Q: What does HSE06 give for ordered Hg₀.₅Zn₀.₅S [I4̄2d, no. 122]?
A: The calculated largest gap near EF is 1.643 eV and the calculated energy separation between the highest filled and lowest empty states is 1.643 eV.

Task: estimate the HSE03 result for a neutral Te vacancy (next to 2 Cd and 2 Hg) in CdHg2ZnTe4 [P-4m2] (32-atom cell).
Answer: calculated largest gap near EF 0.929 eV and calculated energy separation between the highest filled and lowest empty states 0.929 eV